Sc₂GeSiO₇ in Cm
functional: GGA-PBEsol
volume per atom: 11.9 Å³/atom